First-principles data

Task: estimate the transition-state theory on optB88-vdW//r²SCAN+rVV10 result for the reaction Mo(NtBu)2(NMe2)2 → Mo(NtBu)2(NMe2)* + NMe2* (Mo(NtBu)2(NMe2)2 = bis(tert-butylimido)bis(dimethylamido)molybdenum) at a full inhibitor layer of bis(dimethylamino)dimethylsilane (bound by SiMe2(NMe2)2 → SiC4H12N* + C2H6N*; 1.3 per nm²), less one molecule per cell, on clean W(110) surface (1.48 nm² cell, gas at 10 Pa) (remark: not checked against measurements; an unconfirmed saddle; the inhibitors move aside, over an unknown barrier; with estimated vibrations).
Answer: log10 of the net rate per site in s⁻¹, ignoring competing reactions (150 °C) 4.2, log10 of the net rate per site in s⁻¹, ignoring competing reactions (250 °C) 4.1 and log10 of the net rate per site in s⁻¹, ignoring competing reactions (350 °C) 4.1

Task: estimate the transition-state theory on optB88-vdW//r²SCAN+rVV10 result for the reaction O-[C4H12NSi]* + MoCl5 → O-MoCl4* + [C4H12NSi]Cl at a full inhibitor layer of bis(dimethylamino)dimethylsilane (bound by SiMe2(NMe2)2 + H* → SiC4H12N* + C2H7N; 1.7 per nm²) on amorphous HfO2 with 6.7 OH per nm² (1.19 nm² cell, gas at 10 Pa) (remark: not checked against measurements; an unconfirmed saddle; one patch of a glass that a learned potential made; other bonds change too; with estimated vibrations).
Answer: log10 of the net rate per site in s⁻¹, ignoring competing reactions (250 °C) 0.0, log10 of the net rate per site in s⁻¹, ignoring competing reactions (400 °C) -0.4 and log10 of the net rate per site in s⁻¹, ignoring competing reactions (550 °C) -0.5

Task: estimate the transition-state theory on r²SCAN+rVV10 result for the reaction Hf(MeCp)2Me(OMe) → Hf(MeCp)2(OMe)* + Me* (Hf(MeCp)2Me(OMe) = methoxo(methyl)bis(methylcyclopentadienyl)hafnium) at a full inhibitor layer of acetic acid (bound by AcOH → C2H3O2* + ½ H2; 7.6 per nm²) on clean Ru(0001) surface (1.57 nm² cell, gas at 10 Pa) (remark: not checked against measurements; a surface atom is drawn up, over an unknown barrier; from a constrained structure, not a true saddle; the final products' energy is unknown; with estimated vibrations).
Answer: log10 of the net rate per site in s⁻¹, ignoring competing reactions (150 °C) -62.1, log10 of the net rate per site in s⁻¹, ignoring competing reactions (250 °C) -51.1 and log10 of the net rate per site in s⁻¹, ignoring competing reactions (350 °C) -43.6

Task: estimate the transition-state theory on ωB97M-V//r²SCAN+rVV10 result for the reaction Ru(tmm)(CO)3 → Ru(tmm)(CO)2* + CO (Ru(tmm)(CO)3 = tricarbonyl(trimethylenemethane)ruthenium) at a full inhibitor layer of (dimethylamino)trimethylsilane (bound by SiMe3(NMe2) + H* → SiC3H9* + C2H7N; 0.7 per nm²) on methylated amorphous SiO2 (a model of SiOCH), with 2.8 Si-CH3 and 1.4 OH per nm² (1.45 nm² cell, gas at 10 Pa) (remark: not checked against measurements; one patch of a glass that a learned potential made; the slab may have a lower form; with estimated vibrations).
Answer: log10 of the net rate per site in s⁻¹, ignoring competing reactions (150 °C) -13.9, log10 of the net rate per site in s⁻¹, ignoring competing reactions (250 °C) -11.3 and log10 of the net rate per site in s⁻¹, ignoring competing reactions (350 °C) -9.6

Q: What does transition-state theory on r²SCAN+rVV10 give for the reaction [C6H13S]* + Hf(NMe2)4 → NMe2* + [C6H13S]Hf(NMe2)3 (Hf(NMe2)4 = tetrakis(dimethylamido)hafnium) at a full inhibitor layer of hexanethiol (bound by HexSH → C6H13S* + ½ H2; 6.1 per nm²) on bare Cu(111) (1.48 nm² cell, gas at 10 Pa) (remark: not checked against measurements; a surface atom is drawn up, over an unknown barrier; an inhibitor lifts off the surface, over an unknown barrier; from a constrained structure, not a true saddle; the final products' energy is unknown; with estimated vibrations)?
A: The log10 of the net rate per site in s⁻¹, ignoring competing reactions (150 °C) is -47.9, the log10 of the net rate per site in s⁻¹, ignoring competing reactions (250 °C) is -39.8 and the log10 of the net rate per site in s⁻¹, ignoring competing reactions (350 °C) is -34.2.

Task: estimate the transition-state theory on rev-vdW-DF2//r²SCAN+rVV10 result for the reaction Ta(NtBu)(NMe2)3 → TaC10H27N4* (in which the surface's N-Si bond parts; Ta(NtBu)(NMe2)3 = (tert-butylimido)tris(dimethylamido)tantalum) on NH2/NH-terminated amorphous Si3N4 (4.3 NH2/nm², 4.3 NH/nm²) (1.16 nm² cell, gas at 10 Pa) (remark: this method missed its lab check on sticking probabilities; crowded by its periodic images; its edge-sharing tetrahedra may be unusually reactive; one patch of a glass that a learned potential made; other bonds change too; the product can fall back, so it assumes a further step that takes 1 s; the slab has a lower form; with estimated vibrations).
Answer: log10 of the net rate per site in s⁻¹, ignoring competing reactions (150 °C) -8.0, log10 of the net rate per site in s⁻¹, ignoring competing reactions (250 °C) -7.3, log10 of the net rate per site in s⁻¹, ignoring competing reactions (350 °C) -6.9 and log10 of the net rate per site in s⁻¹, ignoring competing reactions (450 °C) -7.7

Q: What does transition-state theory on optB88-vdW//r²SCAN+rVV10 give for the reaction triazole → C2H2N3* + H* (by N-H scission, with the H going to the surface's N; triazole = 1,2,4-triazole) on TiN (100), bare (1.16 nm² cell, gas at 10 Pa) (remark: r2SCAN+rVV10 missed its lab check on sticking probabilities; the product can fall back, so it assumes a further step that takes 1 s)?
A: The log10 of the net rate per site in s⁻¹, ignoring competing reactions (150 °C) is 1.2, the log10 of the net rate per site in s⁻¹, ignoring competing reactions (250 °C) is -1.4, the log10 of the net rate per site in s⁻¹, ignoring competing reactions (350 °C) is -3.3 and the log10 of the net rate per site in s⁻¹, ignoring competing reactions (450 °C) is -4.6.

Task: estimate the transition-state theory on rev-vdW-DF2//r²SCAN+rVV10 result for the reaction [C3H4F3S]* + MoO2Cl2 → Cl* + [C3H4F3S]MoO2Cl at a full inhibitor layer of CF3C2H4SH (bound by CF3C2H4SH + OH* → C3H4SF3* + H2O; 2.7 per nm²) on a-Al2O3 with a surface OH coverage of 7.2 per nm² (1.11 nm² cell, gas at 10 Pa) (remark: not checked against measurements; no saddle was found; one patch of a glass that a learned potential made; the products lie above the transition state; the slab has a lower form; with estimated vibrations).
Answer: log10 of the net rate per site in s⁻¹, ignoring competing reactions (250 °C) 4.2, log10 of the net rate per site in s⁻¹, ignoring competing reactions (400 °C) 4.2 and log10 of the net rate per site in s⁻¹, ignoring competing reactions (550 °C) 4.1

Task: estimate the transition-state theory on optB88-vdW//r²SCAN+rVV10 result for the reaction EtSH → C2H5S* + H* (EtSH = ethanethiol) on bare Mo(110) (1.12 nm² cell, gas at 10 Pa) (remark: r2SCAN+rVV10 missed its lab check on sticking probabilities; an upper limit; no saddle was found).
Answer: log10 of the net rate per site in s⁻¹, ignoring competing reactions (150 °C) 4.5, log10 of the net rate per site in s⁻¹, ignoring competing reactions (250 °C) 4.5, log10 of the net rate per site in s⁻¹, ignoring competing reactions (350 °C) 4.4 and log10 of the net rate per site in s⁻¹, ignoring competing reactions (450 °C) 4.4